Simulation summary

Q: What does r²SCAN+D3(BJ) give for InSb2S4Cl (#12)?
A: The average bond length from Cl to its 2 closest atoms is 2.688 Å.